compound, space group, functional, result
tetragonal Sc-Ta-Ir compound Sc3TaIr4, "I4/mmm, #139", r2SCAN, product of resistivity and electron mean free path along the least favourable axis 55.9 ×10⁻¹⁶ Ω m²
orthorhombic magnesium cobalt phosphide Mg3Co2P2, "Cmcm, #63", r2SCAN, product of resistivity and electron mean free path along the least favourable axis 59.2 ×10⁻¹⁶ Ω m²
tetragonal Zr-Ti-Ag compound Zr4TiAg, "P4/mmm, #123", r2SCAN, product of resistivity and electron mean free path along the least favourable axis 16.3 ×10⁻¹⁶ Ω m²
tetragonal chromium iron gallium carbide CrFe2GaC, "P4/mmm, #123", r2SCAN, product of resistivity and electron mean free path along the least favourable axis 18.2 ×10⁻¹⁶ Ω m²; spin polarization of the current -8 %
hexagonal Ca-Mg-Ag compound Ca2Mg3Ag, "P63/mmc, #194", r2SCAN, product of resistivity and electron mean free path along the least favourable axis 15.9 ×10⁻¹⁶ Ω m²
orthorhombic Sc-Fe-Ga compound Sc2Fe3Ga4, "Fmmm, #69", r2SCAN, product of resistivity and electron mean free path along the least favourable axis 15.6 ×10⁻¹⁶ Ω m²; spin polarization of the current 50 %
monoclinic Mg-Pd-Zn compound Mg8PdZn3, "P2, #3", r2SCAN, product of resistivity and electron mean free path along the least favourable axis 29.8 ×10⁻¹⁶ Ω m²
hexagonal Cu-Au compound Cu3Au, "P63/mmc, #194", r2SCAN, product of resistivity and electron mean free path along the least favourable axis 9.15 ×10⁻¹⁶ Ω m²